Computed values

At the PET-MAD-S 1.6 (machine-learned potential) level, Al5P2AsBi2 in I-4m2, No. 119 shows a formation energy of -0.34 eV per atom.

At the GGA-PBEsol level, MnNi4Ga3 in R-3m, No. 166 shows a formation energy of -0.35 eV per atom.

According to r2SCAN meta-GGA, CsRbCa2Sb2 in P4mm, No. 99 has a formation energy of -1.01 eV per atom.

At the r2SCAN meta-GGA level, Ba4N2ClI in R-3m, No. 166 shows a formation energy of -1.48 eV per atom.

According to vdW-DF2, IrRh2P3I5Cl in Cm, No. 8 has a formation energy of -0.48 eV per atom.

According to r2SCAN meta-GGA, NaCu2PSe3S in Cm, No. 8 has a formation energy of -0.47 eV per atom.

At the MACE-MPA-0 (machine-learned potential) level, MgZr3N4 in I4/mmm shows a formation energy of -1.59 eV per atom.

According to HSE06 hybrid DFT, Sc2InO in R-3m has a formation energy of -1.74 eV per atom.

According to HSE06 hybrid DFT, Pd2AuAl in P4/mmm, No. 123 has a formation energy of -0.76 eV per atom.

At the GGA-PBEsol level, Na2AgAsTe4 in I-4, No. 82 shows a formation energy of -0.26 eV per atom.

According to PET-OMat-S+D3(BJ) (machine-learned potential), CdHgZn2S4 in P-42m has a formation energy of -0.64 eV per atom.

At the mBEEF level, RbAlBr6 in P1 shows a formation energy of -1.32 eV per atom.